Computed values

## bismuth impurity at the CSL Σ3 (111)[1-10] symmetric tilt boundary in face-centred cubic copper, substituting for Cu on the boundary plane, one solute atom per 0.66 nm²
r²SCAN results
remark: this method missed its lab check
solute segregation energy, referenced to a substitutional site in bulk Cu (negative values favour segregation): 0.03 eV